We ran r²SCAN on Si2CGe [C2/m] (remark: doubtful: a label or description may not fit the structure that was computed) and found that its DOS within ~0.2 eV of EF is 0.232 states/eV per atom.

We ran LDA on TaZrSe2 [P6_3/mmc] and found that its DOS within ~0.2 eV of EF is 1.018 states/eV per atom.